Computed values

SevenNet-0 (machine-learned potential) gives neutral V_F in Cs1 F1 H2 Na2 in Immm, No. 71 (30-atom supercell, elemental reference states) (remark: doubtful: it relaxed to a cell whose proportions differ from the given one's by over 8%) a formation energy E_f of 5.00 eV. HSE06 predicts that a neutral H vacancy (site 1 of 3) in KH3O2 in P21/c (24-atom cell, from the pure elements) has a formation energy E_f of 3.13 eV. r2SCAN predicts that neutral V_Nb in Ge6 Nb2 Ti1 in C222, No. 21 (36-atom supercell, elemental reference states) has a formation energy E_f of 3.26 eV. GAM predicts that neutral V_Pt (site 2 of 4) in Pt9 Sn1 Zr2 in P4/mmm, No. 123 (24-atom supercell, elemental reference states) (remark: doubtful: it includes the strain energy of another functional's geometry) has a formation energy E_f of 2.59 eV. r2SCAN+D3(BJ) predicts that a neutral O vacancy in Cd2OTe in I-42d (32-atom cell, from the pure elements) has a formation energy E_f of 3.06 eV. BEEF-vdW gives neutral V_Nb in Nb2 Pd9 Zn1 in P4/mmm, No. 123 (24-atom supercell, elemental reference states) (remark: doubtful: it includes the strain energy of another functional's geometry) a formation energy E_f of 2.06 eV. PBEsol gives neutral V_Mg (site 2 of 2) in Mg2 S7 Se1 Zn6 in Cm, No. 8 (32-atom supercell, elemental reference states) a formation energy E_f of 5.45 eV. r2SCAN+D3(BJ) predicts that neutral V_Cl in Br2 Cl1 Zr1 in Amm2, No. 38 (32-atom supercell, elemental reference states) has a formation energy E_f of 4.56 eV. r2SCAN predicts that a neutral Hg vacancy (site 1 of 3) in CdHg6ZnS8 in P-42m (32-atom cell, from the pure elements) has a formation energy E_f of 2.75 eV. r2SCAN gives a neutral Pt-on-Pd antisite (next to 2 Ag, 8 Pd and 2 Pt) in PtPd6Ag in P4/mmm (32-atom cell, from the pure elements) a formation energy E_f of -0.04 eV. r2SCAN predicts that a neutral Mg interstitial in SrMg2WN4 in Pmn21 (32-atom cell, from the pure elements) has a formation energy E_f of 4.55 eV. rMS-RPBEl predicts that neutral V_Ru in Mo1 Nb3 Ru2 in P4/mmm, No. 123 (24-atom supercell, elemental reference states) has a formation energy E_f of 1.91 eV. r2SCAN predicts that neutral Cu_Co (site 2 of 2) in Co2 Cu5 Ni1 in Pmm2, No. 25 (32-atom supercell, elemental reference states) has a formation energy E_f of 0.05 eV. r2SCAN+rVV10 predicts that neutral V_Ga (8-fold site) in Co4 Fe1 Ga3 in P4/mmm, No. 123 (32-atom supercell, elemental reference states) has a formation energy E_f of 2.44 eV. LDA gives neutral V_Ga (site 2 of 5) in Ga5 N4 P1 in R3m, No. 160 (30-atom supercell, elemental reference states) (remark: doubtful: it includes the strain energy of another functional's geometry) a formation energy E_f of 5.99 eV. r2SCAN gives neutral V_Y in Li1 S2 Y1 in I41/amd, No. 141 (32-atom supercell, elemental reference states) a formation energy E_f of 10.38 eV. SOGGA predicts that neutral Ag_In (9-fold site) in gamma-Ag9In4 (in the silver-rich limit, using a cell of 52 atoms) (remark: doubtful) has a formation energy E_f of -0.22 eV. PET-OMat-S (machine-learned potential) gives a neutral Sc-on-P antisite (site 2 of 2) in Sc5ZrP6 in C2/m (36-atom cell, from the pure elements) a formation energy E_f of 4.97 eV. r2SCAN gives neutral V_Zn (site 1 of 2) in Pt5 Zn4 Zr1 in P4/mmm, No. 123 (40-atom supercell, elemental reference states) a formation energy E_f of 1.61 eV. PBEsol predicts that neutral P_Ga in B2 Ga1 In1 P4 in Amm2, No. 38 (32-atom supercell, elemental reference states) has a formation energy E_f of 2.00 eV. PBEsol predicts that neutral V_O (site 1 of 5) in Nb1 O12 Ti5 in C2/m, No. 12 (36-atom supercell, elemental reference states) has a formation energy E_f of 5.12 eV. r2SCAN gives neutral As_Sb (site 1 of 2) in As4 In7 P1 Sb2 in P1, No. 1 (28-atom supercell, elemental reference states) a formation energy E_f of -0.34 eV. BLYP gives a neutral N vacancy in Zr8ZnN4 in P-1 (26-atom cell, from the pure elements) (remark: doubtful: it includes the strain energy of another functional's geometry) a formation energy E_f of 4.04 eV. HSE06 predicts that neutral V_Au (10-fold site) in As1 Au5 Mg1 in P4/mmm, No. 123 (28-atom supercell, elemental reference states) (remark: doubtful: it includes the strain energy of another functional's geometry) has a formation energy E_f of 0.42 eV.